outward migration of boron at W(100), 1.2 B atoms/nm², from its most stable site up to 2.15 Å deep to that on the surface
functional: r²SCAN+rVV10 + harmonic transition-state theory on rescaled rev-vdW-DF2 geometries and vibrations
remark: not checked against measurements; a host atom moved far off its site; the saddle leads to a state with a displaced host atom
log₁₀[k(200 °C)/s⁻¹]: 4.5
log₁₀[k(300 °C)/s⁻¹]: 6.1
log₁₀[k(400 °C)/s⁻¹]: 7.1

(CH3)2NNH2 on CH2CHCHCH2-precovered Ru(0001) (2.0 CH2CHCHCH2/nm²), 1.02 nm² cell
functional: RPBE//rev-vdW-DF2
remark: the same calculation in rev-vdW-DF2 missed its lab check on clean surfaces
binding energy to the surface (negative if bound): 0.23 eV
change in adsorption energy relative to the clean surface (positive = weaker binding): 0.72 eV

HF2⁻-mediated Si–O bond scission in the SiO2 model cluster Si(OSiH3)F2-OSiH3 in water, 2 further explicit waters, etchant at 1 mol/L, associative path
functional: PBE0-D3(BJ)/SMD//B3LYP-D4
remark: this method missed its lab check; the change with temperature is unreliable
log₁₀(k_TST/s⁻¹) per bond (80 °C, [etchant] = 1 M): 5.2

Mo2N (I41/amd), Fe migration by the interstitial mechanism
functional: DFT-r2SCAN
QTAIM charge of Fe in the ground-state configuration: -0.62 e
μ(Fe) in the lowest-energy state: 0 Bohr magnetons
relaxation volume Ω_rel of the lowest-energy state: 12.5 Å3
closest Fe-Mo contact in the lowest-energy structure: 2.10 Å

zincblende ZnTe, Te-site Cl, net spin 1 μB at charge 0 and 0 μB at charge -1
functional: DD-r²SCAN
remark: one charge is never the lowest (negative U)
total mass-weighted distortion ΔQ (0/-1): 16.75 amu^½ Å
max. atomic displacement, 0/-1: 1.38 Å

surface reaction SiH3N(CH3)2* → SiH2N(CH3)2* + H* over IrSi(011), Si-terminated, axes b < a < c, with a preadsorbed F density of 5.1 per nm², 1.57 nm² cell
functional: harmonic transition-state theory on RPBE//rev-vdW-DF2
remark: it may split as it lands; only an estimate, as no saddle converged; may be too fast, as any rise to the separated fragments isn't counted
log10 of the forward rate coefficient in s⁻¹ at 200 °C: 9.4
log10 of the forward rate coefficient in s⁻¹ at 300 °C: 10.0
log10 of the forward rate coefficient in s⁻¹ at 400 °C: 10.4

hydroxylated β-Ga2O3(010), with 5.8 terminal OH and 5.8 bridging OH per nm², reaction O-GaEt2* + O3 → O-GaEt(OOOEt)* (oxidant's insertion; following O-H* + GaEt3 → O-GaEt2* + C2H6; the grafted Ga is bonded to one O and one OH of the surface), 1.37 nm² cell
functional: r²SCAN+rVV10
remark: an electron probably moves on adsorption; its electronic state is in doubt; the surface has already gained unpaired spins
ZPE correction to the adsorption energy of the unreacted adsorbed state: 0.00 eV

ZB GaAs, interstitial Rh, in its lowest form at each charge
functional: DFT-r2SCAN
minimum eigenvalue of the elastic dipole tensor P(q = -1), electron chemical potential at the VBM (positive for a defect that expands the host): 5.0 eV
second-largest principal value of the elastic dipole tensor Pij at q = -1 with the Fermi level at the valence band edge (positive sign for expansion): 5.0 eV
maximum principal elastic dipole, charge -1, EF − E_VBM = 0 (positive for expansion): 5.6 eV

monoclinic HfO2 (P21/c), S on O's site next to W on Hf's site, charge +1, spin 1/2, on the O site with 4 Hf at a mean 2.20 Å, about C1 symmetry, nucleus: Hf with 6 O at 2.00 to 2.36 Å and 1 S at 2.48 Å, 3.77 Å from the atom with the most spin
functional: DFT-HSE06
Voronoi spin population of the atom: 0.009 electrons
p contribution to the site's PAW-sphere spin magnetisation: 0.001 electrons
d-orbital spin population in the atom's PAW sphere: 0.007 electrons

Al(hfac)Cl2 adsorbed on Al/Cu-terminated η2-CuAl(001) (axes b < c < a), hfac: hexafluoroacetylacetonate
functional: r²SCAN+rVV10//rev-vdW-DF2
remark: the same calculation in rev-vdW-DF2 missed its lab check on binding energies
harmonic free energy of adsorption at 10 Pa and 200 °C: -1.87 eV
harmonic free energy of adsorption at 10 Pa and 300 °C: -1.56 eV
harmonic free energy of adsorption at 10 Pa and 400 °C: -1.26 eV

gaseous Cu(acac)(SMe2), name: (acetylacetonato)(dimethyl sulfide)copper
functional: G0W0@ωB97X-D3(BJ)//ωB97X-D3(BJ)
remark: not checked against measurements
EB of occupied level 13 (numbered from the HOMO, degenerate levels grouped): 13.2 eV
EB of occupied level 14 (numbered from the HOMO, degenerate levels grouped): 13.7 eV
EB of occupied level 15 (numbered from the HOMO, degenerate levels grouped): 13.9 eV
EB of occupied level 16 (numbered from the HOMO, degenerate levels grouped): 14.5 eV
EB of occupied level 17 (numbered from the HOMO, degenerate levels grouped): 15.0 eV
EB of occupied level 18 (numbered from the HOMO, degenerate levels grouped): 15.4 eV

an extra Mn atom in organosilicate glass (SiCOH) with CH2 as a quarter of its bridges, charge +1, mean over cells' lowest sites
functional: DFT-r2SCAN
remark: this method missed its lab check; the glass is a bond-switching model
distance from Mn to its nearest neighbor: 2.22 Å